First-principles data

r²SCAN gives Ba2MoN2 (space group P-1) a heat of formation of -0.72 eV/atom.
r²SCAN gives YRhZnSi (space group I4$_1$/amd) a heat of formation of -0.90 eV/atom.
r²SCAN predicts that SrLaCrRuO$_6$ (space group P2$_1$) has a heat of formation of -2.61 eV/atom.
r²SCAN predicts that CaPd$_5$C$_3$ (space group P4/mmm) has a heat of formation of 0.10 eV/atom.
r²SCAN predicts that Y$_2$V$_3$Ni (space group C2) has a heat of formation of 0.09 eV/atom.
r²SCAN gives GaB (space group P1) a heat of formation of 0.07 eV/atom.
r²SCAN gives ZrTi$_3$N$_4$ (space group Pm$\bar{3}$m) a heat of formation of -1.87 eV/atom.
r²SCAN predicts that YMo$_3$O$_6$ (space group C2/m) has a heat of formation of -2.26 eV/atom.
r²SCAN+rVV10 predicts that Ta3Bi5 (space group Cccm) has a heat of formation of 0.02 eV/atom.
r²SCAN gives Ca$_3$TiO$_5$ (space group P6$_3$/mmc) a heat of formation of -3.20 eV/atom.
r²SCAN gives Nb$_3$C (space group Pnma) a heat of formation of -0.18 eV/atom.
r²SCAN predicts that Zr2VSi (space group P4/n) has a heat of formation of -0.57 eV/atom.
r²SCAN predicts that ZrCrSi (space group P$\bar{6}$2m) has a heat of formation of -0.61 eV/atom.
r²SCAN predicts that Y$_2$WN$_4$ (space group Pnma) has a heat of formation of -1.50 eV/atom.
r²SCAN+rVV10 predicts that BeAlAsTe (space group P3m1) has a heat of formation of -0.51 eV/atom.
r²SCAN predicts that Tl$_5$PbSi$_3$ (space group P$\bar{3}$m1) has a heat of formation of 0.04 eV/atom.
r²SCAN gives Y$_2$Ge (space group P$\bar{3}$m1) a heat of formation of -0.52 eV/atom.
r²SCAN+U gives Li$_8$Mn$_3$Si$_4$O$_{15}$ (space group Cm) a heat of formation of -2.61 eV/atom.
r²SCAN gives Fe32AsS31 (space group P4mm) a heat of formation of -0.53 eV/atom.
r²SCAN+U predicts that manganese tetrafluoride (space group I4$_1$md) has a heat of formation of -2.43 eV/atom. In the lab, MnF4 (phase not stated) shows a formation enthalpy of -2.297 eV/atom (298 K).
r²SCAN gives In2B3 (space group C2/m) a heat of formation of 0.04 eV/atom.
r²SCAN predicts that YMo$_2$N$_5$ (space group Pmmn) has a heat of formation of -0.78 eV/atom.
r²SCAN+rVV10 gives IrIBr$_2$ (space group C2/m) (without spin polarization) a heat of formation of -0.31 eV/atom.
r²SCAN+rVV10 predicts that Sc$_3$BSe$_6$ (space group P$\bar{6}$m2) has a heat of formation of -1.25 eV/atom.